Simulation summary

| formula | system | functional | remark | result |
|---|---|---|---|---|
| amorphous silicon nitride with 20 at.% incorporated H (SiN:H, simulated as Si44N62H26) | reaction Si-H + HF → Si-F + H2 of one molecule with one Si-H bond, at one 1.49 Å bond picked as typical, with the attacked Si bonded to 1 H and 3 N, and the leaving H to 1 Si | r²SCAN on r²SCAN+rVV10 geometries | the same calculation in r2SCAN+rVV10 missed its lab check on reaction energies; the glass is a bond-switching model | reaction energy (from the free gas and the empty glass, with the by-product removed to the gas, negative if favourable) -1.53 eV |
| amorphous MoO3 slab with a surface OH density of 4.1 per nm², modeling the native oxide on molybdenum | reaction Ru(chd)(CO)3 → Ru(chd)(CO)2* + CO (Ru(chd)(CO)3 = tricarbonyl(1,3-cyclohexadiene)ruthenium), 1.46 nm² cell | r²SCAN+rVV10 | not checked against measurements; one patch of a glass that a learned potential made | reaction energy (from the separated reactants to the separated products) 0.09 eV |
| AlO(a) → Al(a) + O(a) dissociation step on the Mo(110) facet | - | RPBE//rev-vdW-DF2 | this method puts whole depositions too far uphill | reaction energy (each species adsorbed separately) -0.35 eV |
| reaction MoH2Cp2* → MoHCp2* + H* on Si-terminated hexagonal MoSi2(10-11) | - | RPBE//rev-vdW-DF2 | this method puts whole depositions too far uphill; the surface itself rearranges | reaction energy (each species adsorbed separately) -0.28 eV |
| the reaction CCHCHCHC* + O* → CCHCCHC* + OH* on Ni(111) | - | rev-vdW-DF2 | not checked against measurements | reaction energy (each species adsorbed separately) 0.90 eV |
| H2O* + Cl* -> HCl* + OH* on Al/Ir-terminated IrAl (110) | - | optB88-vdW//rev-vdW-DF2 | not checked against measurements | reaction energy (each species adsorbed separately) 0.72 eV |
| *CH3CH2CHC → *CH2CH2CHC + *H over Ru(0001) | - | rev-vdW-DF2 | not checked against measurements | reaction energy (each species adsorbed separately) -0.15 eV |
| amorphous Ta2O5 with 4.7 OH per nm² | reaction HfCp(OMe)3 → Hf(C5H5)(OMe)2* + OMe* (HfCp(OMe)3 = (cyclopentadienyl)trimethoxohafnium), 1.27 nm² cell | HSE06-D3(BJ)//r²SCAN+rVV10 | not checked against measurements; one patch of a glass that a learned potential made; the slab has a lower form | reaction energy (from the separated reactants to the adsorbed products, with the surface annealed) -2.30 eV |
| glassy Al2O3 | reaction Al-O + H2S → Al-SH + H-O of one molecule with one Al-O bond, at one 1.77 Å bond picked as typical, with the attacked Al bonded to 5 O, and the leaving O to 3 Al at angles of 127° and 130° to the bond | r²SCAN+rVV10 | this method missed its lab check on reaction energies; a learned potential made the glass; other bonds change too; the search is unsure in glasses with a metal; the molecule falls apart with no barrier; the attacked bond doesn't fully break; includes a lasting rearrangement of the glass | reaction energy (from the free gas and the empty glass, negative if favourable) 3.58 eV |
| Si(100)-(2×1):Br with one Br on each dimer atom | etch step (*Si)2SiBr2 + HBr(g) → (*Si)SiBr3 + *SiH (HBr breaking the Si-Si back bond; once the site has reacted with 1 Br2), 1.18 nm² cell | HSE06-D3(BJ)//r²SCAN+rVV10 | not checked against measurements; includes the strain of a crowded layer; one ligand starts as a bridge to another atom; other bonds change too | reaction energy (from the separated reactants to the product) -1.41 eV |
| amorphous Si40O70 (SiOₓ, x = 1.75) | reaction Si-O + HF → Si-F + H-O of one molecule with one Si-O bond, at one 1.63 Å bond picked as typical, with the attacked Si bonded to 3 O and 1 Si, and the leaving O to 2 Si at an angle of 147° to the bond | PBE0-D3(BJ) on r²SCAN+rVV10 geometries | the same calculation in r2SCAN+rVV10 missed its lab check on reaction energies; the glass is a bond-switching model; the attacked bond doesn't fully break | reaction energy (from the free gas and the empty glass, negative if favourable) 0.72 eV |
| reaction IrCp(CO)* → Ir(Cp)* + CO* on Ir(211) | - | rev-vdW-DF2 | this method puts whole depositions too far uphill | reaction energy (each species adsorbed separately) -0.41 eV |
| reaction cyclo[C(CH2CH3)CH2CH2CHCH]* → EtCpH* + H* on Co/Si-terminated CoSi2(110) | EtCpH: 1-ethylcyclopentadiene | RPBE//rev-vdW-DF2 | not checked against measurements | reaction energy (each species adsorbed separately) 0.43 eV |
| the reaction CHOH* → COH* + H* on Al/Co-terminated CoAl(110) | - | optB88-vdW//rev-vdW-DF2 | not checked against measurements | reaction energy (each species adsorbed separately) -0.88 eV |
| bare Co(0001) | reaction CoCp2 → C10H9Co* + H* (by C-H scission; CoCp2 = bis(cyclopentadienyl)cobalt), 0.84 nm² cell | r²SCAN+rVV10 | not checked against measurements | reaction energy (from the separated reactants to the adsorbed products) -1.85 eV |
| glassy HfO2 | reaction Hf-O + HF → Hf-F + H-O of one molecule with one Hf-O bond, at one 2.17 Å bond picked as typical, with the attacked Hf bonded to 7 O, and the leaving O to 4 Hf at angles of 101°, 106° and 130° to the bond | rev-vdW-DF2 on r²SCAN+rVV10 geometries | the same calculation in r2SCAN+rVV10 missed its lab check on reaction energies; a learned potential made the glass; other bonds change too; the search is unsure in glasses with a metal; the molecule splits at another bond first; the attacked bond doesn't fully break | reaction energy (from the free gas and the empty glass, negative if favourable) 0.24 eV |
| the reaction NO* → N* + O* on Al/Rh-terminated RhAl(110) | - | RPBE//rev-vdW-DF2 | not checked against measurements | reaction energy (each species adsorbed separately) -1.68 eV |
| amorphous SiO2 with 4.1×10¹⁴ OH/cm² | reaction O-H* + O-SiHCl2* → (O)2SiHCl* + HCl (later ligand exchange; following O-H* + SiHCl3 → O-SiHCl2* + HCl; the grafted Si is bonded to one O of the surface), 1.45 nm² cell | ωB97M-V//r²SCAN+rVV10 | not checked against measurements; one patch of a glass that a learned potential made | reaction energy (to the separated products) 0.26 eV; reaction energy (to the adsorbed products, before desorption) -0.07 eV; desorption energy of the gaseous product 0.34 eV |
| the reaction HCN* → CN* + H* on Si-terminated NiSi2(111) | - | rev-vdW-DF2 | not checked against measurements | reaction energy (each species adsorbed separately) -0.07 eV |
| amorphous ZrO2 | reaction Zr-O + H2O → Zr-OH + H-O of one molecule with one Zr-O bond, at one 1.96 Å bond picked for a low product, with the attacked Zr bonded to 6 O, and the leaving O to 2 Zr at an angle of 146° to the bond | r²SCAN on r²SCAN+rVV10 geometries | the same calculation in r2SCAN+rVV10 missed its lab check on reaction energies; a learned potential made the glass; other bonds change too; the search is unsure in glasses with a metal; the attacked bond doesn't fully break | reaction energy (from the free gas and the empty glass, negative if favourable) -0.96 eV |
| elementary step H2* → 2H* on Rh(111) in the presence of 9.9 CO* per nm² | 1.01 nm² cell | r²SCAN+rVV10//rev-vdW-DF2 | not checked against measurements; the slab's lower magnetic state isn't used | reaction energy (each species adsorbed separately) -0.55 eV |
| Cu native-oxide surrogate, Cu2O(100) with 5.6 bridging OH per square nanometer | reaction C5H7O2* + H2O → Hacac + OH* at a full inhibitor layer of acetylacetone (enol) (bound by Hacac + OH* → C5H7O2* + H2O; 2.8 per nm²), 1.43 nm² cell | HSE06-D3(BJ)//r²SCAN+rVV10 | r2SCAN+rVV10 missed its lab check on layers' densities and losses | reaction energy (from the separated reactants to the adsorbed products) -0.34 eV; reaction energy (from the separated reactants to the separated products) 0.42 eV; desorption energy of the gaseous product 0.75 eV |
| Cu (111), bare | reaction C8H17S* → C8H16 + SH* at a full inhibitor layer of 1-octanethiol (bound by OctSH → C8H17S* + ½ H2; 6.1 per nm²), 1.48 nm² cell | RPBE//r²SCAN+rVV10 | r2SCAN+rVV10 missed its lab check on layers' densities and losses | reaction energy (to the separated products) -1.11 eV |
| *CH3CCHCCH3 → *CH3CCHCCH2 + *H on theta-CuAl2(001) (Al-terminated) | - | optB88-vdW//rev-vdW-DF2 | not checked against measurements | reaction energy (each species adsorbed separately) 0.07 eV |